Computed values

With DFT-r2SCAN, we obtain for Ni7AgAu4In4 in #215 (remark: doubtful: the cell and its end members may not have kept one structure) an energy of mixing ΔE_mix (reference states: Ni2AuIn and Ag2AuIn, both in space group Fm-3m) of 22.81 meV atom⁻¹.

With MACE-MPA-0 (machine-learned potential), we obtain for Ni3Ag5Au4In4 in P-43m (remark: doubtful: the cell and its end members may not have kept one structure) an energy of mixing ΔE_mix (reference states: Ni2AuIn and Ag2AuIn, both in space group Fm-3m) of 50.44 meV atom⁻¹.